{"compound": "V_As+H near the interface of Al2O3 and Ga-terminated GaAs(001)", "system": "1.7 Å into the GaAs from interface 1, its upper cation-terminated (001) face against Al2O3", "method": "r2SCAN", "remark": "one site in one model; a metastable level in HSE06; includes a wider rearrangement of the stack; its depth differs with its charge; the same calculation in HSE06 missed its lab check", "transition level above valence band of GaAs (-1/-2) [eV]": 0.61}
{"compound": "single antimony adatom at an A-type step, with its square microfacet, on Cu(111)", "method": "transition-state theory on PBEsol with r2SCAN+rVV10's prefactor", "remark": "the same calculation in r2SCAN+rVV10 missed its lab check on barriers; only a scale, as the barrier is under 3 kT", "rate per path of hopping on the terrace (25 °C) [s⁻¹]": 2.4e+11, "rate per path of hopping on the terrace (100 °C) [s⁻¹]": 3.5e+11, "rate per path of hopping on the terrace (250 °C) [s⁻¹]": 5.5e+11, "rate per path of hopping on the terrace (400 °C) [s⁻¹]": 7e+11}
{"compound": "product complex of the gas-phase protolysis RuCp2 + CH3CH2OH → Ru(CH3CH2O)Cp + CpH", "system": "calculated as a singlet", "method": "ωB97X-D3(BJ)", "H-C distance (bond that the reaction forms) [Å]": 1.10, "H-C Mayer bond order (bond that the reaction forms)": 0.93}
{"compound": "one Sc atom on free-standing monolayer 1H-MoTe2 with one Mo vacancy", "method": "HSE06+rVV10 on r2SCAN+rVV10 geometries", "remark": "not checked against measurements; leaving the opening costs more", "barrier to pass through the sheet from its deepest site [eV]": 4.55}
{"compound": "quartz-type germania", "system": "(Hf(Ge) + N(O)) complex, lowest-energy configuration for each charge state", "method": "HSE06", "remark": "the supercell may bias an open shell's anisotropy; not checked against measurements", "change in formation energy at a hydrostatic volume change of -1.5% (charge +1, Fermi level at the valence band top) [meV]": 43, "change in formation energy at a hydrostatic volume change of +1.5% (charge +1, Fermi level at the valence band top) [meV]": -43, "change in formation energy at -2% biaxial strain in the (001) plane (charge +1, Fermi level at the valence band top) [meV]": 107, "change in formation energy at +2% biaxial strain in the (001) plane (charge +1, Fermi level at the valence band top) [meV]": -90, "change in formation energy at -1% strain under uniaxial stress along [100] in the most favourable orientation (charge +1, Fermi level at the valence band top) [meV]": -42, "change in formation energy at +1% strain under uniaxial stress along [100] in the most favourable orientation (charge +1, Fermi level at the valence band top) [meV]": -72}
{"compound": "HfN", "space_group": "Fm-3m", "system": "K migration by the vacancy mechanism, on Hf's site, paired with a vacancy of Hf", "method": "r2SCAN", "Bader charge of K (at the transition state) [e]": 0.56, "magnetic moment of K (at the transition state) [μB]": 0, "relaxation volume (at the transition state) [Å³]": 10.0, "shortest K-N distance (at the transition state) [Å]": 2.34, "shortest K-Hf distance (at the transition state) [Å]": 2.47}
{"compound": "S at the fcc Au Σ5 (310)[001] symmetric tilt GB", "system": "0.54 nm² per solute atom", "method": "PBEsol", "remark": "only its sign in r2SCAN was checked against measurements", "Rice-Wang change in the work of separation per solute atom (negative if embrittling) (solute at its most stable site on either fracture surface) [eV]": -1.31}
{"compound": "amorphous oxide of In and Zn in the atomic ratio 2:1", "system": "In atom (bonded to 6 O; 3.81 Å from the defect) at an O vacancy holding two H (charge 0; as two H on metals; the missing O was bonded to 4 In; nearest metals In at 1.9 Å, In at 2.1 Å, In at 2.4 Å, In at 2.6 Å and In at 3.4 Å)", "method": "LAK on r2SCAN geometries", "remark": "such values missed their lab check, which had only other elements; a learned potential made the glass", "quadrupole coupling C_Q of ¹¹⁵In [MHz]": 222}
{"compound": "a-InGaZnO (In:Ga:Zn = 1:2:1)", "system": "In atom (bonded to 5 O at 2.06 to 2.19 Å), pristine structure from quench run 8", "method": "HSE06 on r2SCAN geometries", "remark": "such values missed their lab check, which had only other elements; a learned potential made the glass", "quadrupole coupling C_Q of ¹¹⁵In [MHz]": 84}
{"compound": "amorphous Ga2O3", "system": "O atom (bonded to 4 Ga; 2.59 Å from the defect) at an O vacancy holding two H (charge +2; as one H on metal and a hydroxyl; the missing O was bonded to 3 Ga; nearest metals Ga at 1.7 Å, Ga at 2.1 Å, Ga at 2.9 Å, Ga at 3.3 Å and Ga at 3.4 Å)", "method": "r2SCAN", "remark": "not checked against measurements; a learned potential made the glass; without the cell's charged background, about 0.2 eV higher per unit of positive charge; with the core hole its sign may differ", "initial-state O 1s binding-energy shift (relative to its element's mean in the defect-free film) [eV]": 1.64, "initial-state O 1s binding-energy shift (relative to the same atom without the defect) [eV]": 0.34}
{"compound": "Pr-doped antipolar orthorhombic Pbca ZrO2 with 18.8% Pr on the cation sites and 4.69% charge-compensating O vacancies on the O sites", "system": "cell and ions relaxed to zero stress, single Zr26Pr6O61 SQS cell", "method": "PBEsol", "remark": "not checked against measurements", "shortest edge of the pseudocubic cell [Å]": 5.154, "middle edge of the pseudocubic cell [Å]": 5.173, "longest edge of the pseudocubic cell [Å]": 5.264}
{"compound": "amorphous HfO2 on single-layer WS2", "system": "O atom (bonded to 3 Hf at 2.04 to 2.51 Å; 1.9 Å from the defect's centre; 2.8 Å into the amorphous HfO2 from the interface) at an O vacancy (charge +2; 2.1 Å into the amorphous HfO2 from the interface) in a stack", "method": "PBEsol ΔSCF on HSE06+D3(BJ) geometries", "remark": "atoms' shifts narrowly missed their lab check; one small model of the interface; includes a wider rearrangement of the stack", "core-level O 1s binding-energy shift (relative to the mean line inside the amorphous HfO2 without the defect) [eV]": 0.37, "initial-state part of the O 1s shift (relative to the mean line inside the amorphous HfO2 without the defect) [eV]": 0.51, "final-state (screening) part of the O 1s shift (relative to the mean line inside the amorphous HfO2 without the defect) [eV]": -0.14}